1. amorphous InGaZnO4, In atom (bonded to 6 O; 2.48 Å from the defect) at interstitial H (charge +1; as a hydroxyl; nearest metals Zn at 2.2 Å, Zn at 2.4 Å, In at 2.5 Å, Ga at 2.7 Å and Ga at 2.8 Å): LAK on r2SCAN geometries (remark: such values missed their lab check, which had only other elements; a learned potential made the glass) ¹¹⁵In NMR quadrupolar coupling parameter C_Q 88 MHz